DFT results

Task: estimate the r2SCAN meta-GGA result for Li<sub>3</sub>NdSe<sub>3</sub> (space group R-3, no. 148).
Answer: average volume per atom 23.4 A^3/atom

Q: What does r2SCAN meta-GGA give for defect chalcopyrite ZnGa2Se4 (space group I-4)?
A: The minimum anti-site pair energy is 0.33 eV.

Q: What does a learned potential, on slabs that it relaxed and DFT didn't give for MgAuZn (space group Pnma, no. 62)?
A: The mean surface energy γ of the equilibrium morphology (slabs relaxed by ML force field, not by DFT) is 1.13 J/m², the surface area share of the dominant form in the equilibrium morphology (slabs relaxed by ML potential, not DFT) is 22 %, the equilibrium morphology flatness from MLFF-optimised slabs without DFT re-optimisation is 1.131, the Wulff shape elongation (MLIP-relaxed slabs, no DFT relaxation) is 1.02 and the ECS sphericity from MLFF-relaxed slabs without DFT relaxation is 0.97.

Q: What does r2SCAN meta-GGA give for the (112) facet of ScNiGa<sub>2</sub> (space group Cmcm, no. 63) (no spin)?
A: The work function is 4.28 eV.

Q: What does r2SCAN meta-GGA give for Zr<sub>12</sub>Al<sub>12</sub>C<sub>4</sub>S (space group F-43m, no. 216) (no spin)?
A: The ΔE<sub>f</sub> is -0.66 eV atom⁻¹.

Q: What does r2SCAN meta-GGA give for Ca<sub>3</sub>NdMn<sub>4</sub>O<sub>12</sub> (space group Pm, no. 6)?
A: The average volume per atom is 10.7 A^3/atom.

Task: estimate the r2SCAN meta-GGA result for the (001) surface of CdInBr3 (space group Pnma).
Answer: semi-local DFT electron affinity (EA) 3.41 eV and ionisation potential from a semi-local functional 5.90 eV

Task: estimate the r2SCAN meta-GGA result for the (010) facet of Pt<sub>3</sub>Bi<sub>2</sub>Se<sub>2</sub> (space group C2/m, no. 12) (remark: on the PtBi2 side of (010), O next to Bi, H to Pt).
Answer: H<sub>2</sub>O dissociation barrier starting from the gas-phase molecule at the r2SCAN level 0.57 eV, r2SCAN H<sub>2</sub>O* dissociation barrier 0.82 eV, H<sub>2</sub>O dissociation TS energy (r2SCAN) 0.572 eV and r2SCAN dissociative adsorption energy of H<sub>2</sub>O (adjacent fragments) -0.14 eV

Task: estimate the r²SCAN+rVV10 result for Th<sub>4</sub>Si<sub>3</sub>S (space group I4/mmm, no. 139).
Answer: average volume per atom 26.5 A^3/atom

Task: estimate the r²SCAN with spin-orbit coupling result for In2SbP (space group I-42d).
Answer: E<sub>inv</sub> (r2SCAN, negative for inverted bands) 0.39 eV

Q: What does r2SCAN meta-GGA give for ThTc<sub>2</sub>Si<sub>2</sub> (space group I4/mmm, no. 139)?
A: The ΔE<sub>f</sub> is -0.69 eV atom⁻¹.

Q: What does HSEsol give for Cs<sub>16</sub>Hg<sub>8</sub>I<sub>7</sub>Br<sub>24</sub>Cl (space group Cm, no. 8)?
A: The average volume per atom is 42.3 A^3/atom.

Q: What does r2SCAN meta-GGA give for the (110) facet of CsCl-type HfRu?
A: The work function is 4.36 eV.

Q: What does DFT (PBEsol) give for CaTcO3 (space group Pnma)?
A: The modulus of rigidity (G) is 84 GPa and the Young's modulus is 220 GPa.

Task: estimate the r2SCAN meta-GGA result for the (100) facet of AgTiO(PO<sub>4</sub>) (space group Pna2<sub>1</sub>, no. 33).
Answer: ionization potential (IP) 7.58 eV

Q: What does r2SCAN meta-GGA give for TcPt<sub>8</sub> (space group I4/mmm, no. 139)?
A: The compression modulus is 270 GPa.

Q: What does HSE06 hybrid DFT give for CaZr(BO3)2 (space group R-3)?
A: The average volume per atom is 11.4 A^3/atom.

Q: What does r2SCAN meta-GGA give for RbAg<sub>4</sub>Sb<sub>2</sub> (space group R-3m, no. 166) (no spin)?
A: The average volume per atom is 26.2 A^3/atom.

Q: What does r²SCAN+rVV10 give for Cs2LiGaP2 (space group Ibam)?
A: The elongation of the equilibrium morphology is 1.08, the particle flatness (Wulff model) is 2.55, the relative area of the most exposed facet family in the Wulff construction is 54 %, the Wulff-averaged surface energy is 0.308 J/m², the E<sub>f</sub> of a 5 nm nanoparticle is -0.605 eV atom⁻¹ and the sphericity of the equilibrium crystal shape is 0.78.

Q: What does r2SCAN meta-GGA give for Nb<sub>2</sub>Co<sub>4</sub>P<sub>3</sub> (space group P-62m, no. 189)?
A: The ΔE<sub>f</sub> is -0.74 eV atom⁻¹.

Task: estimate the DFT-LDA result for NiAuSn<sub>2</sub> (space group P-3m1, no. 164).
Answer: calculated band-gap energy 0.00 eV

Task: estimate the r2SCAN meta-GGA result for CaLaAl (space group P6<sub>3</sub>/mmc, no. 194).
Answer: average volume per atom 30.2 A^3/atom

Q: What does r2SCAN meta-GGA give for the (110) facet of Pd<sub>4</sub>Au<sub>3</sub>Zn (space group P4/mmm, no. 123)?
A: The molecular H<sub>2</sub>S adsorption energy (DFT, r2SCAN) is -0.83 eV.

Task: estimate the r²SCAN+rVV10 result for In<sub>4</sub>AsTe<sub>3</sub> (space group I4/mmm, no. 139).
Answer: magnetic moment 0.00 Bohr magnetons per atom